Relaxed structures from a DFT study of an adatom of Au on free-standing monolayer WSe2 (2H) under 2% biaxial tension

They can include metastable forms and reference structures, such as a clean host or a free molecule. Learned potentials proposed many of the starting structures, and made any amorphous part.

A slab (AuSe72W36, net moment 1 μB), relaxed in HSE06:
109
Lattice="20.1177 0 0 -10.0589 17.4225 0 0 0 19" pbc="T T F"
Se 0.004 1.934 6.663
Se 3.356 1.934 6.662
Se 6.709 1.934 6.66
Se 10.061 1.934 6.661
Se 13.414 1.935 6.663
Se 16.765 1.936 6.662
Se -1.674 4.836 6.664
Se 1.679 4.838 6.662
Se 5.032 4.838 6.661
Se 8.385 4.838 6.661
Se 11.738 4.838 6.661
Se 15.091 4.839 6.661
Se -3.35 7.741 6.662
Se 0.003 7.741 6.663
Se 3.355 7.742 6.662
Se 6.708 7.742 6.661
Se 10.062 7.742 6.661
Se 13.415 7.742 6.661
Se -5.026 10.646 6.662
Se -1.673 10.645 6.663
Se 1.68 10.645 6.663
Se 5.032 10.645 6.663
Se 8.385 10.645 6.662
Se 11.74 10.644 6.661
Se -6.705 13.55 6.665
Se -3.35 13.549 6.662
Se 0.003 13.549 6.662
Se 3.357 13.55 6.665
Se 6.709 13.548 6.663
Se 10.064 13.548 6.662
Se -8.377 16.452 6.662
Se -5.025 16.452 6.661
Se -1.674 16.452 6.661
Se 1.678 16.453 6.661
Se 5.029 16.454 6.662
Se 8.385 16.453 6.674
W 0.014 0.001 8.304
W 6.709 -0.002 8.299
W 10.061 -0.001 8.3
W 16.755 0.005 8.301
W -1.674 2.899 8.303
W 1.679 2.903 8.302
W 5.033 2.903 8.299
W 8.385 2.902 8.299
W 11.736 2.903 8.3
W 15.089 2.905 8.301
W -3.351 5.806 8.301
W 0.004 5.806 8.302
W 3.356 5.806 8.3
W 6.708 5.806 8.299
W 10.061 5.806 8.299
W 13.414 5.806 8.3
W -5.026 8.71 8.301
W -1.673 8.709 8.301
W 1.679 8.71 8.301
W 5.032 8.709 8.3
W 8.385 8.709 8.3
W 11.738 8.709 8.3
W -6.703 11.612 8.301
W -3.35 11.613 8.301
W 0.003 11.613 8.301
W 3.356 11.613 8.302
W 6.708 11.613 8.302
W 10.064 11.611 8.299
W -8.381 14.518 8.305
W -5.026 14.517 8.301
W -1.674 14.517 8.301
W 1.679 14.518 8.301
W 5.035 14.519 8.303
W 8.388 14.505 8.304
W -6.7 17.42 8.299
W 3.352 17.421 8.301
Se 0.006 1.937 9.944
Se 3.358 1.934 9.938
Se 6.709 1.934 9.938
Se 10.06 1.935 9.938
Se 13.412 1.936 9.939
Se 16.763 1.94 9.943
Se -1.674 4.838 9.939
Se 1.68 4.839 9.94
Se 5.033 4.838 9.939
Se 8.385 4.838 9.938
Se 11.737 4.839 9.938
Se 15.089 4.84 9.94
Se -3.35 7.742 9.94
Se 0.003 7.742 9.94
Se 3.356 7.741 9.939
Se 6.709 7.741 9.939
Se 10.061 7.741 9.938
Se 13.414 7.742 9.939
Se -5.026 10.645 9.94
Se -1.673 10.645 9.94
Se 1.679 10.645 9.94
Se 5.032 10.644 9.94
Se 8.386 10.644 9.939
Se 11.739 10.644 9.939
Se -6.702 13.548 9.941
Se -3.35 13.549 9.94
Se 0.003 13.549 9.94
Se 3.356 13.549 9.94
Se 6.708 13.545 9.944
Se 10.063 13.545 9.946
Se 8.398 16.445 9.926
Se -8.375 16.454 9.945
Se -5.025 16.453 9.939
Se -1.674 16.453 9.939
Se 1.676 16.453 9.94
Se 5.025 16.454 9.943
Au 9.173 16 12.34

A slab (AuSe72W36, charge -1), relaxed in HSE06:
109
Lattice="20.1177 0 0 -10.0589 17.4225 0 0 0 19" pbc="T T F"
Se -0.007 1.921 6.731
Se 3.341 1.939 6.708
Se 6.697 1.939 6.706
Se 10.052 1.938 6.705
Se 13.406 1.939 6.706
Se 16.762 1.939 6.707
Se -1.68 4.837 6.716
Se 1.666 4.837 6.716
Se 5.019 4.845 6.708
Se 8.374 4.845 6.705
Se 11.73 4.845 6.705
Se 15.084 4.845 6.708
Se -3.358 7.748 6.712
Se -0.007 7.746 6.715
Se 3.345 7.748 6.713
Se 6.696 7.75 6.708
Se 10.052 7.749 6.706
Se 13.407 7.75 6.707
Se -5.04 10.657 6.715
Se -1.685 10.652 6.715
Se 1.671 10.652 6.715
Se 5.026 10.657 6.716
Se 8.374 10.655 6.708
Se 11.729 10.656 6.707
Se -6.729 13.564 6.73
Se -3.367 13.555 6.715
Se -0.007 13.553 6.712
Se 3.353 13.555 6.716
Se 6.715 13.564 6.731
Se 10.051 13.574 6.725
Se -8.407 16.449 6.725
Se 8.391 16.45 6.724
Se -5.04 16.455 6.707
Se -1.684 16.455 6.707
Se 1.67 16.455 6.708
Se 5.025 16.456 6.707
W 3.341 0.001 8.335
W 6.699 0.003 8.343
W 10.052 0.003 8.344
W 13.405 0.003 8.343
W 16.762 0.002 8.334
W 5.022 2.908 8.344
W 8.375 2.908 8.342
W 11.728 2.908 8.342
W 15.082 2.908 8.343
W 3.345 5.811 8.349
W 6.698 5.812 8.345
W 10.052 5.812 8.342
W 13.406 5.812 8.344
W 16.759 5.811 8.349
W 5.022 8.717 8.349
W 8.375 8.716 8.344
W 11.729 8.716 8.343
W 15.081 8.716 8.349
W 10.052 11.624 8.335
W -1.684 14.522 8.349
W 1.67 14.522 8.349
W 1.672 2.903 8.355
W 18.431 2.902 8.355
W -0.007 5.81 8.353
W -1.683 8.716 8.352
W 1.669 8.715 8.352
W -3.361 11.62 8.353
W -0.007 11.619 8.352
W 3.347 11.62 8.353
W 6.705 11.619 8.355
W 13.399 11.619 8.355
W -5.04 14.528 8.355
W 5.026 14.528 8.355
W 8.389 14.533 8.387
W 11.714 14.531 8.386
W 10.05 17.41 8.387
Se -0.008 1.942 10.006
Se 3.35 1.931 9.987
Se 6.699 1.939 9.979
Se 10.052 1.941 9.98
Se 13.405 1.94 9.979
Se 16.753 1.931 9.986
Se -1.685 4.84 9.989
Se 1.671 4.841 9.99
Se 5.023 4.842 9.984
Se 8.376 4.843 9.981
Se 11.728 4.843 9.98
Se 15.08 4.842 9.984
Se -3.361 7.747 9.987
Se -0.007 7.747 9.99
Se 3.347 7.747 9.988
Se 6.701 7.748 9.984
Se 10.052 7.748 9.979
Se 13.403 7.748 9.984
Se -5.04 10.651 9.989
Se -1.684 10.651 9.99
Se 1.67 10.651 9.99
Se 5.026 10.651 9.99
Se 8.385 10.652 9.987
Se 11.719 10.652 9.986
Se -6.711 13.553 10.005
Se -3.362 13.558 9.989
Se -0.007 13.556 9.987
Se 3.348 13.558 9.99
Se 6.697 13.554 10.006
Se 10.052 13.567 10.041
Se -8.4 16.453 10.041
Se -5.042 16.466 9.986
Se -1.685 16.46 9.984
Se 1.671 16.46 9.984
Se 5.028 16.467 9.987
Se 8.384 16.453 10.043
Au 10.038 15.499 12.295

A slab (AuSe72W36, charge +1), relaxed in rev-vdW-DF2:
109
Lattice="20.2228 0 0 -10.1114 17.5135 0 0 0 19" pbc="T T F"
Se 6.743 1.948 6.871
Se 10.109 1.948 6.871
Se 0.012 1.953 6.878
Se 3.377 1.951 6.873
Se 13.475 1.951 6.873
Se 16.84 1.953 6.879
Se -1.685 4.871 6.87
Se 1.693 4.869 6.873
Se 5.059 4.867 6.872
Se 8.426 4.866 6.87
Se 11.794 4.867 6.872
Se 15.16 4.869 6.873
Se -3.372 7.783 6.873
Se 0.001 7.783 6.873
Se 3.373 7.785 6.87
Se 6.742 7.783 6.87
Se 10.11 7.783 6.87
Se 13.479 7.785 6.871
Se -5.057 10.702 6.87
Se -1.685 10.703 6.869
Se 1.686 10.702 6.87
Se 5.056 10.7 6.87
Se 8.426 10.699 6.872
Se 11.796 10.7 6.871
Se -6.742 13.621 6.873
Se -3.37 13.622 6.869
Se 0 13.622 6.869
Se 3.372 13.621 6.873
Se 6.741 13.614 6.873
Se 10.111 13.614 6.873
Se -8.421 16.538 6.87
Se -5.056 16.542 6.873
Se -1.685 16.542 6.87
Se 1.685 16.542 6.873
Se 5.051 16.538 6.871
Se 8.426 16.527 6.878
W 3.368 0 8.533
W 6.743 0.003 8.529
W 10.11 0.003 8.53
W 13.484 0 8.534
W -1.685 2.927 8.528
W 1.709 2.933 8.536
W 5.062 2.921 8.532
W 8.426 2.921 8.529
W 11.79 2.921 8.532
W 15.144 2.933 8.537
W -3.369 5.836 8.533
W -0.001 5.836 8.533
W 3.375 5.843 8.532
W 6.743 5.839 8.529
W 10.11 5.839 8.53
W 13.477 5.842 8.532
W -1.685 8.758 8.528
W 1.688 8.757 8.529
W 5.058 8.756 8.529
W 8.426 8.755 8.529
W 11.795 8.756 8.529
W 15.164 8.757 8.529
W -3.371 11.676 8.528
W 0 11.676 8.528
W 3.372 11.673 8.529
W 6.74 11.67 8.532
W 10.113 11.67 8.532
W 13.481 11.673 8.529
W -8.427 14.597 8.533
W -5.055 14.594 8.528
W -1.685 14.595 8.528
W 1.684 14.594 8.529
W 5.056 14.597 8.533
W 8.426 14.569 8.536
W -10.105 17.509 8.528
W 6.735 17.509 8.528
Se -0.01 1.94 10.17
Se 3.386 1.946 10.191
Se 6.746 1.946 10.189
Se 10.106 1.946 10.189
Se 13.467 1.946 10.191
Se 16.863 1.94 10.17
Se -1.685 4.872 10.192
Se 1.693 4.879 10.191
Se 5.061 4.868 10.19
Se 8.426 4.866 10.189
Se 11.791 4.868 10.19
Se 15.16 4.879 10.191
Se -3.371 7.788 10.188
Se 0.001 7.788 10.187
Se 3.373 7.789 10.189
Se 6.742 7.784 10.189
Se 10.11 7.784 10.189
Se 13.479 7.789 10.189
Se -5.055 10.703 10.187
Se -1.685 10.704 10.187
Se 1.684 10.703 10.187
Se 5.053 10.698 10.189
Se 8.426 10.697 10.19
Se 11.799 10.698 10.189
Se -6.738 13.619 10.188
Se -3.369 13.621 10.187
Se -0.001 13.621 10.187
Se 3.367 13.619 10.188
Se 6.733 13.609 10.191
Se 10.119 13.609 10.191
Se -8.42 16.537 10.192
Se -5.052 16.539 10.188
Se -1.685 16.54 10.187
Se 1.681 16.539 10.188
Se 5.05 16.537 10.192
Se 8.426 16.552 10.172
Au 18.541 0.993 12.131

A slab (AuSe72W36, net moment 1 μB), relaxed in r2SCAN+rVV10:
109
Lattice="20.191 0 0 -10.0955 17.4859 0 0 0 19" pbc="T T F"
Se 16.821 1.948 6.748
Se 11.78 10.685 6.75
Se 10.098 13.599 6.749
Se -8.41 16.513 6.749
Se -5.046 16.513 6.75
Se 5.04 16.516 6.748
Se 0 1.945 6.751
Se 3.364 1.945 6.751
Se 6.729 1.944 6.751
Se 10.093 1.944 6.751
Se 13.457 1.945 6.752
Se -1.684 4.857 6.755
Se 1.681 4.858 6.754
Se 5.046 4.859 6.751
Se 8.411 4.858 6.751
Se 11.776 4.859 6.751
Se 15.141 4.861 6.751
Se -3.366 7.772 6.753
Se -0.001 7.772 6.754
Se 3.363 7.773 6.754
Se 6.728 7.772 6.751
Se 10.094 7.772 6.751
Se 13.46 7.773 6.752
Se -5.049 10.687 6.754
Se -1.684 10.686 6.754
Se 1.681 10.687 6.754
Se 5.046 10.687 6.754
Se 8.41 10.686 6.751
Se -6.733 13.602 6.756
Se -3.367 13.6 6.754
Se -0.001 13.6 6.753
Se 3.365 13.601 6.755
Se 6.728 13.599 6.751
Se -1.684 16.514 6.752
Se 1.679 16.515 6.751
Se 8.41 16.516 6.761
W 0.012 0.004 8.393
W 3.368 0 8.389
W 6.73 0.001 8.393
W 10.093 0.001 8.394
W 13.455 0 8.394
W 16.807 0.011 8.388
W 1.68 2.915 8.395
W 5.047 2.916 8.393
W 8.411 2.915 8.393
W 11.775 2.916 8.393
W 15.14 2.919 8.394
W 18.507 2.911 8.396
W -0.001 5.829 8.396
W 3.364 5.829 8.395
W 6.728 5.83 8.394
W 10.094 5.83 8.393
W 13.458 5.83 8.394
W 16.823 5.829 8.395
W -5.049 8.744 8.395
W -1.684 8.743 8.396
W 1.681 8.744 8.396
W 5.047 8.744 8.395
W 8.411 8.743 8.393
W 11.777 8.743 8.393
W -6.732 11.657 8.396
W -3.366 11.658 8.396
W -0.001 11.658 8.396
W 3.364 11.657 8.396
W 6.729 11.659 8.395
W 10.097 11.654 8.389
W -5.049 14.573 8.396
W -1.684 14.572 8.395
W 1.681 14.573 8.395
W 5.05 14.574 8.396
W 8.415 14.559 8.393
W 11.774 14.574 8.4
Se 0.001 1.943 10.041
Se 3.366 1.943 10.035
Se 6.729 1.944 10.035
Se 10.093 1.945 10.036
Se 13.457 1.945 10.035
Se 16.82 1.948 10.037
Se -1.684 4.856 10.037
Se 1.682 4.858 10.038
Se 5.047 4.858 10.036
Se 8.411 4.858 10.035
Se 11.775 4.859 10.036
Se 15.14 4.86 10.037
Se -3.367 7.772 10.038
Se -0.001 7.772 10.039
Se 3.364 7.772 10.037
Se 6.729 7.772 10.036
Se 10.094 7.772 10.035
Se 13.458 7.772 10.036
Se -5.049 10.686 10.038
Se -1.684 10.686 10.038
Se 1.682 10.687 10.039
Se 5.047 10.686 10.038
Se 8.413 10.686 10.035
Se 11.776 10.685 10.036
Se -6.731 13.601 10.04
Se -3.366 13.601 10.038
Se -0.001 13.601 10.038
Se 3.365 13.602 10.037
Se 6.731 13.6 10.041
Se 10.094 13.597 10.042
Se -8.411 16.517 10.042
Se -5.048 16.516 10.036
Se -1.684 16.516 10.036
Se 1.678 16.516 10.037
Se 5.04 16.517 10.037
Se 8.426 16.507 10.015
Au 9.446 15.919 12.252

A slab (AuSe72W36, net moment 1 μB), relaxed in rev-vdW-DF2:
109
Lattice="20.2228 0 0 -10.1114 17.5135 0 0 0 19" pbc="T T F"
Se -0.006 1.946 6.781
Se 6.736 1.949 6.775
Se 10.106 1.949 6.774
Se 13.476 1.949 6.775
Se 3.365 1.952 6.774
Se 16.846 1.953 6.774
Se -1.69 4.866 6.78
Se 1.679 4.866 6.78
Se 5.05 4.87 6.775
Se 8.42 4.868 6.774
Se 11.792 4.868 6.774
Se 15.162 4.87 6.775
Se -3.375 7.787 6.778
Se -0.006 7.787 6.779
Se 3.364 7.787 6.778
Se 6.734 7.787 6.775
Se 10.106 7.787 6.774
Se 13.478 7.787 6.775
Se -5.062 10.707 6.779
Se -1.691 10.706 6.779
Se 1.68 10.706 6.779
Se 5.051 10.707 6.78
Se 8.418 10.704 6.774
Se 11.794 10.704 6.774
Se -6.749 13.626 6.781
Se -3.378 13.625 6.78
Se -0.006 13.624 6.778
Se 3.367 13.625 6.78
Se 6.738 13.626 6.781
Se 10.106 13.625 6.781
Se -8.432 16.544 6.781
Se -5.058 16.543 6.774
Se -1.69 16.542 6.775
Se 1.679 16.542 6.775
Se 5.047 16.542 6.774
Se 8.421 16.544 6.781
W 3.373 0.008 8.427
W 6.738 0.003 8.432
W 10.106 0.003 8.433
W 13.474 0.003 8.432
W 16.838 0.008 8.427
W 20.217 0.001 8.443
W 1.679 2.92 8.437
W 5.051 2.924 8.432
W 8.421 2.922 8.432
W 11.791 2.922 8.432
W 15.161 2.924 8.432
W 18.532 2.92 8.437
W -0.006 5.841 8.437
W 3.365 5.841 8.435
W 6.735 5.841 8.433
W 10.106 5.84 8.431
W 13.476 5.841 8.433
W 16.846 5.841 8.435
W -1.691 8.76 8.436
W 1.68 8.76 8.436
W 5.051 8.76 8.435
W 8.419 8.758 8.432
W 11.792 8.758 8.432
W 15.161 8.76 8.435
W -3.376 11.679 8.436
W -0.006 11.679 8.436
W 3.365 11.679 8.437
W 6.737 11.68 8.437
W 10.106 11.669 8.427
W 13.474 11.68 8.437
W -5.064 14.599 8.437
W -1.691 14.598 8.435
W 1.68 14.598 8.435
W 5.052 14.599 8.437
W 8.422 14.599 8.443
W 11.789 14.599 8.442
Se -0.006 1.95 10.1
Se 3.368 1.95 10.091
Se 6.737 1.95 10.089
Se 10.106 1.95 10.09
Se 13.475 1.95 10.089
Se 16.843 1.95 10.091
Se -1.692 4.868 10.093
Se 1.68 4.868 10.093
Se 5.052 4.868 10.092
Se 8.421 4.868 10.089
Se 11.791 4.868 10.09
Se 15.16 4.868 10.092
Se -3.377 7.787 10.093
Se -0.006 7.787 10.094
Se 3.365 7.787 10.093
Se 6.736 7.786 10.091
Se 10.106 7.785 10.089
Se 13.476 7.786 10.091
Se -5.062 10.705 10.093
Se -1.691 10.706 10.094
Se 1.68 10.706 10.094
Se 5.051 10.705 10.093
Se 8.422 10.702 10.091
Se 11.79 10.702 10.091
Se -6.746 13.624 10.099
Se -3.376 13.626 10.093
Se -0.006 13.625 10.093
Se 3.365 13.626 10.093
Se 6.735 13.624 10.099
Se 10.106 13.632 10.099
Se -8.438 16.54 10.099
Se -5.059 16.546 10.091
Se -1.69 16.545 10.092
Se 1.679 16.545 10.092
Se 5.048 16.546 10.091
Se 8.426 16.54 10.099
Au 10.109 15.554 12.226

A slab (AuSe72W36, charge -1), relaxed in rev-vdW-DF2:
109
Lattice="20.2228 0 0 -10.1114 17.5135 0 0 0 19" pbc="T T F"
Se 0 1.927 6.733
Se 3.366 1.946 6.709
Se 6.739 1.944 6.708
Se 10.112 1.943 6.707
Se 13.485 1.944 6.708
Se 16.858 1.946 6.71
Se -1.682 4.859 6.719
Se 1.681 4.859 6.719
Se 5.052 4.867 6.71
Se 8.425 4.866 6.707
Se 11.799 4.866 6.708
Se 15.171 4.866 6.711
Se -3.369 7.785 6.716
Se 0 7.782 6.718
Se 3.368 7.785 6.716
Se 6.737 7.786 6.71
Se 10.111 7.786 6.708
Se 13.485 7.786 6.711
Se -5.059 10.709 6.719
Se -1.687 10.703 6.718
Se 1.686 10.703 6.718
Se 5.059 10.709 6.719
Se 8.423 10.707 6.71
Se 11.799 10.707 6.71
Se -6.757 13.631 6.733
Se -3.378 13.621 6.719
Se 0 13.619 6.716
Se 3.378 13.621 6.719
Se 6.757 13.631 6.733
Se 10.111 13.639 6.725
Se -8.442 16.531 6.726
Se -5.058 16.535 6.709
Se -1.686 16.536 6.71
Se 1.686 16.536 6.71
Se 5.058 16.536 6.71
Se 8.441 16.532 6.726
W 1.687 2.913 8.378
W 5.054 2.92 8.364
W 8.426 2.919 8.362
W 11.797 2.919 8.363
W 15.169 2.919 8.365
W 18.536 2.914 8.378
W -3.369 5.837 8.372
W 0 5.837 8.376
W 3.369 5.837 8.371
W 6.739 5.839 8.365
W 10.112 5.838 8.363
W 13.484 5.839 8.366
W -5.055 8.758 8.372
W -1.685 8.757 8.375
W 1.684 8.757 8.374
W 5.055 8.758 8.371
W 8.424 8.757 8.365
W 11.798 8.758 8.365
W -3.371 11.676 8.376
W 0 11.675 8.374
W 3.37 11.675 8.376
W 6.746 11.677 8.378
W 10.112 11.68 8.354
W 13.476 11.676 8.378
W -5.06 14.599 8.378
W -1.686 14.593 8.371
W 1.686 14.593 8.371
W 5.059 14.599 8.378
W 8.441 14.603 8.407
W 11.781 14.602 8.407
W -6.744 17.512 8.354
W -3.371 17.511 8.364
W 0 17.511 8.366
W 3.37 17.512 8.365
W 6.745 17.511 8.355
W 10.11 17.496 8.407
Se 0.001 1.945 10.048
Se 3.375 1.936 10.027
Se 6.741 1.946 10.019
Se 10.111 1.947 10.02
Se 13.482 1.945 10.02
Se 16.849 1.937 10.028
Se -1.686 4.861 10.031
Se 1.687 4.861 10.031
Se 5.057 4.863 10.024
Se 8.427 4.864 10.02
Se 11.796 4.864 10.02
Se 15.167 4.863 10.025
Se -3.372 7.783 10.029
Se 0 7.783 10.032
Se 3.372 7.783 10.029
Se 6.743 7.784 10.025
Se 10.111 7.784 10.019
Se 13.48 7.784 10.025
Se -5.059 10.703 10.031
Se -1.686 10.703 10.032
Se 1.685 10.702 10.032
Se 5.059 10.703 10.031
Se 8.436 10.704 10.027
Se 11.786 10.704 10.027
Se -6.742 13.622 10.048
Se -3.373 13.624 10.031
Se 0 13.623 10.029
Se 3.373 13.624 10.031
Se 6.741 13.622 10.048
Se -5.062 16.548 10.027
Se -1.687 16.542 10.024
Se 1.687 16.542 10.025
Se 5.062 16.548 10.027
Se 10.111 13.631 10.081
Se -8.433 16.536 10.079
Se 8.434 16.536 10.081
Au 10.107 15.564 12.293
